Relaxed structures from a DFT study of the reaction O-H* + (O)2Zr(NMe2)2* → (O)3Zr(NMe2)* + HNMe2 (later ligand exchange; following O-H* + Zr(NMe2)4 → O-Zr(NMe2)3* + HNMe2 and then O-H* + O-Zr(NMe2)3* → (O)2Zr(NMe2)2* + HNMe2; the grafted Zr is bonded to two O and one OH of the surface) on hydroxylated α-Al2O3(0001), with 15.3 bridging OH per nm²

They can include metastable forms, forms that only their symmetry keeps from distorting, and reference structures, such as a clean host or a free molecule. Many lattices were held, and may come from another functional. Learned potentials proposed many of the starting structures, and made any amorphous part.

A slab (49 Al, 2 C, 24 H, 1 N, 84 O and 1 Zr atoms), relaxed in r2SCAN+rVV10 with the first 35 atoms held:
161
Lattice="12.5758 0 0 -6.2879 10.891 0 0 0 25" pbc="T T F"
Al 0.001 0 6
Al 8.085 1.556 6
Al 3.594 3.112 6
Al -0.897 4.668 6
Al 7.187 6.224 6
Al 2.696 7.78 6
Al -1.796 9.335 6
O 11.002 0.59 6.137
O 1.299 1.069 6.137
O 3.871 1.453 6.137
O 6.511 2.146 6.137
O 9.383 2.625 6.137
O -0.621 3.009 6.137
O 2.019 3.702 6.137
O 4.892 4.181 6.137
O 7.464 4.565 6.137
O -2.472 5.258 6.137
O 0.401 5.737 6.137
O 2.972 6.121 6.137
O 5.612 6.814 6.137
O -4.091 7.293 6.137
O -1.519 7.677 6.137
O 1.121 8.369 6.137
O 3.994 8.848 6.137
O 6.565 9.233 6.137
O -3.37 9.925 6.137
O -0.498 10.404 6.137
O 2.074 10.788 6.137
Al 5.39 1.038 7.002
Al 0.899 2.594 7.002
Al 8.984 4.149 7.002
Al 4.492 5.705 7.002
Al 0.001 7.261 7.002
Al -4.49 8.817 7.002
Al 3.594 10.373 7.002
Al 2.697 0.52 7.278
Al 10.78 2.075 7.279
Al 6.289 3.631 7.278
Al 1.797 5.187 7.279
Al -2.694 6.742 7.28
Al 5.389 8.297 7.279
Al 0.899 9.855 7.278
O 4.275 0.068 8.276
O 6.79 0.563 8.274
O 9.602 0.932 8.276
O -0.212 1.621 8.281
O 2.296 2.114 8.277
O 5.107 2.49 8.274
O 7.871 3.181 8.28
O 10.382 3.671 8.276
O 0.614 4.042 8.278
O 3.377 4.734 8.277
O 5.889 5.227 8.275
O 8.7 5.603 8.28
O -1.115 6.289 8.281
O 1.395 6.781 8.277
O 4.206 7.154 8.277
O 6.973 7.846 8.281
O -3.092 8.337 8.281
O -0.286 8.709 8.275
O 2.48 9.403 8.275
O 4.993 9.891 8.276
O -4.773 10.265 8.28
Al 3.594 3.114 9.148
Al -0.897 4.666 9.149
Al -1.792 9.336 9.149
Al -6.287 10.887 9.144
Al 8.09 1.557 9.153
Al 7.185 6.221 9.151
Al 2.69 7.78 9.151
Al 5.397 1.048 9.602
Al 0.901 2.594 9.609
Al 8.979 4.15 9.608
Al 4.483 5.704 9.607
Al -0.001 7.258 9.609
Al -4.488 8.815 9.604
Al 3.589 10.372 9.603
O -0.679 10.304 10.44
O 8.368 0.13 10.455
O 11.194 0.469 10.457
O 1.12 0.953 10.469
O 3.874 1.683 10.45
O 6.701 2.045 10.459
O 9.202 2.52 10.462
O -0.624 3.22 10.461
O 2.203 3.589 10.463
O 4.706 4.077 10.457
O 7.465 4.798 10.465
O -2.294 5.141 10.467
O 0.204 5.62 10.469
O 2.962 6.342 10.457
O 5.796 6.701 10.457
O 8.297 7.199 10.479
O -1.515 7.889 10.48
O 1.303 8.27 10.455
O 3.802 8.739 10.452
O 6.568 9.447 10.469
O -3.182 9.81 10.468
Al 2.716 0.52 11.361
Al 10.783 2.051 11.384
Al 6.288 3.635 11.387
Al 1.799 5.197 11.412
Al -2.704 6.734 11.404
Al 5.361 8.286 11.374
Al 0.913 9.88 11.391
Al 12.561 0.001 11.706
Al 8.073 1.59 11.726
Al 3.57 3.135 11.71
Al -0.933 4.651 11.71
Al 7.154 6.254 11.719
Al 2.673 7.781 11.719
Al -1.757 9.377 11.711
O 4.213 7.308 12.537
O 6.93 0.477 12.569
H 4.824 0.604 12.647
O 9.611 1.089 12.56
O -0.401 1.514 12.624
O 2.443 1.981 12.601
H 0.349 2.135 12.631
O 5.108 2.663 12.564
O 7.666 3.112 12.623
O 10.533 3.515 12.604
O 0.618 4.219 12.569
O 3.151 4.632 12.619
O 6.039 5.117 12.608
O 8.679 5.812 12.594
O -1.366 6.13 12.639
O 1.568 6.674 12.621
O 6.717 7.768 12.634
H 7.33 8.515 12.628
O -0.239 9.017 12.606
O 2.285 9.315 12.616
O 5.126 9.779 12.583
O -4.756 10.375 12.599
O -2.226 10.89 12.597
H 8.415 3.733 12.655
H 3.869 5.282 12.695
O -2.778 8.209 12.682
H 3.044 9.923 12.654
H -3.563 8.703 12.938
H 7.159 0.134 13.435
H 2.878 1.701 13.412
H -1.649 3.246 13.438
H 6.454 4.832 13.428
H 5.436 9.507 13.449
H 9.768 1.355 13.467
H 5.261 2.944 13.467
H 0.943 4.323 13.465
H 8.869 6.164 13.466
Zr -0.072 7.296 13.49
H 4.362 7.476 13.467
H -4.653 10.785 13.462
H 1.558 8.678 15.538
N 0.021 7.246 15.566
H -1.484 5.827 15.912
C 0.981 8.079 16.256
C -0.766 6.441 16.469
H 1.704 7.483 16.839
H 0.495 8.78 16.956
H -0.141 5.758 17.07
H -1.342 7.057 17.181
